First-principles data

With HSE06 ΔSCF on r2SCAN+rVV10 geometries, we obtain for a surface O atom (bonded to H and Zn, and to Cl of the adsorbate; donating an H bond to O; 0.5 Å above the adsorbate-free surface's top heavy atom) beside intact adsorbed ClF3 on (0001)-oriented wurtzite-phase ZnO, surface-hydroxylated to 5.6 bridging OH groups/nm² (coverage 0.92 per nm²) (remark: its lab check passed, but had no case like this; the slab has an unscreened polarization field; partly dissociated, with a bond stretched by over 18%; the slab's own field lowers the top's lines by roughly 0.2 eV against the substrate's; at best metastable, as a reacted form is lower; a bond of the surface opens) a core-level O 1s binding energy (from the vacuum level of the adsorbate-free surface, calibrated to one measured line) of 535.39 eV and a core-level O 1s binding-energy shift (relative to the substrate's own line) of 2.28 eV.